Simulation summary

rhombohedral BaCaS2 (#166)
functional: r2SCAN+rVV10
ΔH_f: -2.42 eV atom⁻¹

NaCeON (R-3m)
functional: r2SCAN
shortest Ce–N bond length: 2.27 Å
shortest Na–O bond length: 2.32 Å

tetragonal Ti2WRu (#123)
functional: r2SCAN
ΔH_f: -0.38 eV atom⁻¹

garnet-type Sr3Y2Ge3O12
functional: r2SCAN
rigidity modulus: 56.4 GPa
modulus of elasticity: 145 GPa
Poisson ratio: 0.29
density ρ: 5.01 g/cm3
bulk modulus under hydrostatic loading: 113 GPa
universal elastic anisotropy (A_U): 0.26

monoclinic Cs2Ce2MgSe6 (#12)
functional: r2SCAN+rVV10
average volume per atom: 34.2 Å3/atom

tetragonal CoPd4Pt4 (#139)
functional: r2SCAN
bulk elastic modulus: 217 GPa

Sr2ErMoO6 (P21/c)
functional: HSE06
remark: 4f levels left out
computed direct gap E_g^dir: 1.36 eV

tetragonal PrRh2Si2 (#139)
functional: r2SCAN
shortest Rh–Si bond length: 2.40 Å
shortest Pr–Si bond length: 3.18 Å

orthorhombic NaCuCo2F8 (#65)
functional: r2SCAN+U
saturation magnetisation μ_0M_s: 0.39 T
spin polarisation at the Fermi level: -43 %

C16H18CuN4O12 (P-1)
functional: r2SCAN+rVV10 shifted to the HSE06 gap
direct absorption onset at α = 1 μm⁻¹: 4.40 eV
computed blueshift of the absorption onset from the bandgap: 1.08 eV
direct absorption onset at α = 10 μm⁻¹: 5.24 eV
optical absorption coefficient for vertical transitions at a wavelength of 589 nm: 0.00 per μm
maximum theoretical PV efficiency for a 0.5-micrometer-thick absorber (direct absorption only): 0.8 %

tetragonal SrCrO3 (P4/mmm)
functional: r2SCAN+U
modulus of the chromium nuclear quadrupole coupling e²Qq/h: 23.5 MHz
position of the highest-frequency peak in the chromium NQR spectrum: 11.8 MHz

tetragonal Ba2Cu2SeSF2 (#99)
functional: r2SCAN
electron effective mass: 0.47 m_e